DFT results

DFT-PBE predicts that the (010) NbW₃ surface [Cmmm] (d_slab = 9.0 Å) (remark: doubtful: it includes the strain energy of another functional's geometry) has a surface energy of 2.98 J/m2.